CdZnTeSe (R3m, no. 160) was studied in r²SCAN+rVV10, where its electron density of states mass equals 0.11 m_e, its effective density of conduction states at 300 K equals 9.4e+17 per cm³, its distance to the next conduction band equals 1.26 eV, its hole mass equals 0.51 m_e, its hole density of states mass equals 1.2 m_e and its effective density of valence states at 300 K equals 3.2e+19 per cm³. TiTa2Te6 (C2/m, no. 12) was studied in r²SCAN+rVV10, where its field gradient Vzz (Ti) equals -3.61 ×10²¹ V/m², its field gradient's asymmetry (Ti) equals 0.43, its quadrupole coupling size (Ti) equals 21.5 MHz, its highest NQR line (Ti) equals 4.53 MHz, its field gradient Vzz (Ta) equals -17.7 ×10²¹ V/m² and its field gradient's asymmetry (Ta) equals 0.36. SrMgPt4 (F-43m, no. 216) was studied in DFT (r2SCAN), where its absorption of a small sphere in water (400 to 700 nm) equals 20 μm²/μm³ and its absorption of a small sphere in water (700 to 1350 nm) equals 4.9 μm²/μm³. Within r²SCAN+rVV10, HgZr4S8 (R-3m) is found to have a mean Bader charge (Hg) of 0.11 e, a mean Bader charge (Zr) of 2.18 e and a mean Bader charge (S) of -1.10 e. Within DFT (r2SCAN), NbNiRu (Amm2) is found to have a nearest neighbours (Nb–Ru) of 2.56 Å and a nearest neighbours (Nb–Ni) of 2.60 Å. La4BiTe7 (P-4m2) was studied in r²SCAN+rVV10, where its mean Bader basin volume (La) equals 22.8 Å³, its mean Bader basin volume (Bi) equals 32.6 Å³ and its mean Bader basin volume (Te) equals 37.2 Å³. La3CoC4 (C2/m, no. 12) was studied in DFT (r2SCAN), where its elastic constant (C11) equals 253 GPa, its elastic constant (C12) equals 42.9 GPa, its elastic constant (C13) equals 80.0 GPa, its elastic constant (C22) equals 159 GPa, its elastic constant (C23) equals 66.1 GPa and its elastic constant (C33) equals 129 GPa. KCd2IO6 (R3) was studied in DFT (r2SCAN), where its nearest neighbours (I–O) equals 1.89 Å, its nearest neighbours (Cd–O) equals 2.19 Å and its nearest neighbours (K–O) equals 2.50 Å. Within DFT (r2SCAN), the 121Sb Mössbauer spectrum of EuPdSbO6 (P-31c) is found to have an isomer shift against InSb (Sb) of 7.38 mm/s, a quadrupole coupling (Sb) of -2.28 mm/s, a field gradient Vzz (Sb) of 5.19 ×10²¹ V/m² and a field gradient's asymmetry (Sb) of 0.09. LaGa(PO4)2 (P-3, no. 147) was studied in DFT (r2SCAN), where its electrons per atom (filled shells, Ga 4p) equals 0.8, its band centre from the valence band top (filled shells, Ga 4p) equals -5.43 eV, its electrons per atom (filled shells, P 3p) equals 1.0, its band centre from the valence band top (filled shells, P 3p) equals -4.84 eV, its electrons per atom (filled shells, O 2p) equals 4.9 and its band centre from the valence band top (filled shells, O 2p) equals -2.53 eV. Ca2Ir2Sb (C2/c) was studied in DFT (r2SCAN), where its states at the Fermi level per eV per atom of its element (Ca 3d) equals 0.14, its states at the Fermi level per eV per atom of its element (Ir 5d) equals 0.58, its states at the Fermi level per eV per atom of its element (Sb 5s) equals 0.035 and its states at the Fermi level per eV per atom of its element (Sb 5p) equals 0.28. Within r²SCAN+U, FeTiNbO6 (P4_2nm, no. 102) is found to have a mean Bader charge (Fe) of 1.99 e, a mean Bader charge (Ti) of 2.43 e, a mean Bader charge (Nb) of 2.91 e and a mean Bader charge (O) of -1.22 e. CsTl2(CO3)2 (P-1) was studied in DFT (r2SCAN), where its states at the Fermi level equals 0.14 per eV per atom. Mg6Ni5Rh (Cmmm, no. 65) was studied in DFT (r2SCAN), where its plasma frequency equals 4.60 eV, its rms Fermi velocity equals 5.90 ×10⁵ m/s, its resistivity times mean free path equals 15.9 ×10⁻¹⁶ Ω m², its lowest plasma frequency equals 4.24 eV, its highest plasma frequency equals 4.78 eV and its resistivity times mean free path along best axis equals 15.2 ×10⁻¹⁶ Ω m². Within r²SCAN+rVV10, C14H12Ag2N8S2 (Aea2) is found to have a mean Bader charge (Ag) of 0.57 e, a mean Bader charge (C) of 0.49 e, a mean Bader charge (N) of -1.18 e, a mean Bader charge (H) of 0.09 e and a mean Bader charge (S) of 0.18 e. Within hybrid DFT (HSE06), C8H6AgN3O2 (P21/c) is found to have a calculated least direct gap of 3.64 eV and a calculated band gap with spin-orbit coupling of 3.62 eV.